Calculated properties

Compound & Space group & Functional & Result \\
\hline
LaRh$_3$Ga$_2$ & P6/mmm & r2SCAN & partial DOS of La 5d states at E$_F$ per eV and La atom 0.52; partial DOS of La 4f states at E$_F$ per eV and La atom 0.077; partial DOS of Rh 4d states at E$_F$ per eV and Rh atom 0.48; partial DOS of Ga 4s states at E$_F$ per eV and Ga atom 0.035; partial DOS of Ga 4p states at E$_F$ per eV and Ga atom 0.37 \\
Hf$_2$TiNi$_2$Pd$_2$As$_4$ & Pm & r2SCAN & partial DOS of Hf 5d states at E$_F$ per eV and Hf atom 0.11; partial DOS of Ti 3d states at E$_F$ per eV and Ti atom 0.22; partial DOS of Ni 3d states at E$_F$ per eV and Ni atom 0.11; partial DOS of Pd 4d states at E$_F$ per eV and Pd atom 0.048; partial DOS of As 4s states at E$_F$ per eV and As atom 0.003; partial DOS of As 4p states at E$_F$ per eV and As atom 0.052 \\
Y$_2$AuAl$_6$Ge$_4$ & R$\bar{3}$m & r2SCAN & partial DOS of Y 4d states at E$_F$ per eV and Y atom 0.56; partial DOS of Au 5d states at E$_F$ per eV and Au atom 0.021; partial DOS of Al 3p states at E$_F$ per eV and Al atom 0.11; partial DOS of Ge 4s states at E$_F$ per eV and Ge atom 0.024; partial DOS of Ge 4p states at E$_F$ per eV and Ge atom 0.11 \\
SrCuZn$_2$Al & Imm2 & r2SCAN & partial DOS of Sr 4d states at E$_F$ per eV and Sr atom 0.84; partial DOS of Cu 3d states at E$_F$ per eV and Cu atom 0.099; partial DOS of Zn 3d states at E$_F$ per eV and Zn atom 0.010; partial DOS of Al 3p states at E$_F$ per eV and Al atom 0.66 \\